| Crystal | Space group | Functional | Mean distance d_avg of the 10 nearest atoms from the Co site [Å] |
|---|---|---|---|
| Co₂Ni₂SiGe₃ | Pm, #6 | r2SCAN | 2.510 |
| Pt₂Co₂SiGe₃ | Pm, #6 | PBE | 2.650 |